[HSE06] α-Al2O3 (R-3c), Ta on Al's site, net spin 1 μB at charge +1 and 2 μB at charge 0 (remark: such values missed their lab check): emission FWHM at 0 K for electron capture in charge state +1 = 0.73 eV, 0 K emission peak width (FWHM) for capture of a VBM hole by the 0 charge state = 0.70 eV
[HISS] 4H-carborundum (No. 186), B_C–Mg_Si pair, on the quasi-cubic site of C and the quasi-cubic site of Si, net spin 1 μB at charge +2 and 2 μB at charge +1 (remark: it has rearranged away from the named sites; one charge is never the lowest (negative U); the same atoms are lower as another defect; such values missed their lab check): emission FWHM at 0 K for electron capture in charge state +2 = 0.39 eV, 0 K emission peak width (FWHM) for capture of a VBM hole by the +1 charge state = 0.35 eV
[HISS] sinoite (disilicon dinitride oxide), Cr_Si, M_tot = 3 μ_B at q = -3, M_tot = 4 μ_B at q = -4 (remark: one charge is never the lowest (negative U); the same atoms are lower as another defect; the spin is unsure; an unsure charge correction; such values missed their lab check): 0 K emission peak width (FWHM) for capture of a VBM hole by the -4 charge state = 0.58 eV
[HSE06] cubic Y2O3 (Ia-3), Sn on Y's site, on the Y site with 6 O neighbours at a mean 2.28 Å, net spin 1 μB at charge 0 and 0 μB at charge -1 (remark: one charge is never the lowest (negative U); the host also self-traps holes; such values missed their lab check): 0 K emission peak width (FWHM) for capture of a VBM hole by the -1 charge state = 0.55 eV
[HSE06] alpha-quartz SiO2 (P3221), F on O's site next to Mg on Si's site, net spin 1 μB at charge 0 and 0 μB at charge -1 (remark: such values missed their lab check): emission FWHM at 0 K for electron capture in charge state 0 = 0.65 eV
[HISS] wurtzite GaN (P63mc), interstitial Ta, net spin 0 μB at charge +3 and 1 μB at charge +2 (remark: the same atoms are lower as another defect; such values missed their lab check): emission FWHM at 0 K for electron capture in charge state +3 = 0.33 eV, 0 K emission peak width (FWHM) for capture of a VBM hole by the +2 charge state = 0.30 eV
[HSE06] cubic diamond (carbon), B_i, M_tot = 1 μ_B at q = 0, M_tot = 0 μ_B at q = -1 (remark: the same atoms are lower as another defect; may be a broken-symmetry spin state; it has rearranged away from the named sites; such values missed their lab check): emission FWHM at 0 K for electron capture in charge state 0 = 0.31 eV, 0 K emission peak width (FWHM) for capture of a VBM hole by the -1 charge state = 0.29 eV
[DD-r²SCAN] hafnium zirconate (No. 7), Au_Hf, M_tot = 1 μ_B at q = 0, M_tot = 0 μ_B at q = -1 (remark: such values missed their lab check): emission FWHM at 0 K for electron capture in charge state 0 = 0.53 eV